Ba5Sb2O2 [P4/mmm, no. 123] | r2SCAN meta-GGA | V/N: 33.7 Å^3/atom
Ti3N2 [R-3c, no. 167] | r2SCAN meta-GGA | degree of elongation of the equilibrium particle shape: 1.1 | degree of flatness of the equilibrium particle shape: 1 | ⟨γ⟩_Wulff: 2.31 J/m2 | formation energy of a 5-nanometer particle: -1.424 eV/atom | sphericity of the Wulff shape: 0.94
CoMg [Fd-3m, no. 227] | r2SCAN meta-GGA | mass density: 4.54 g/cm³ | energy relative to competing phases: 42 meV per atom | E_coh: 3.18 eV/atom | DOS at EF: 0.75 per eV per atom
Ti2CN [P4/mmm], (001) surface | the study of adsorption in BEEF-vdW (on RPBE's structures) | standard deviation of the hydrogen adsorption energy over the BEEF-vdW ensemble: 0.11 eV | BEEF-vdW ensemble spread in ΔE_ads(OH): 0.27 eV | BEEF-vdW ensemble uncertainty in the adsorption energy difference between H and OH: 0.34 eV
Al2Te5 [I4/m] | r2SCAN+rVV10 | bulk elastic modulus: 23 GPa
In5Ni2Sc4 [Pbam, no. 55] | r2SCAN meta-GGA | elastic shear modulus: 34 GPa | modulus of elasticity: 90 GPa
Ho6P5 [C2/m, no. 12] | r2SCAN meta-GGA | mass density: 7.25 g/cm³ | energy relative to competing phases: 0 meV per atom | DOS at EF: 0.22 per eV per atom
Bi7TiV8O32 [P1] | r2SCAN meta-GGA (remark: the magnetic order is undecided) | net spin moment: 0.02 μB per atom
Al2MgSc [P4/mmm, no. 123], (1 1 1)-oriented surface | r2SCAN+rVV10 | surface energy γ: 1.52 J/m2
PtC4O2N2H10Cl2 [P-1, no. 2] | r2SCAN+rVV10 | net spin moment: 0.00 μB per atom
Al2GaTi [P4/mmm, no. 123], (1 1 1)-oriented surface, slab: large | RPBE | RPBE-calculated hydrogen adsorption energy ΔE_H*: -0.10 eV | RPBE adsorption energy of OH: -0.654 eV | RPBE ΔΔE_ads (H − OH): 0.56 eV
Zr4N [Pm-3m], (100) surface | r2SCAN meta-GGA | surface energy γ: 1.62 J/m2